{"formula": "trigonal O6 Si1 Te1 Zn1", "sg": "P312", "xc": "TASK", "calculated TASK lowest direct band gap minus fundamental band gap [eV]": 0.27}
{"formula": "Zn2SiO4", "sg": "Fd-3m", "xc": "TASK", "calculated TASK lowest direct band gap minus fundamental band gap [eV]": 0.00}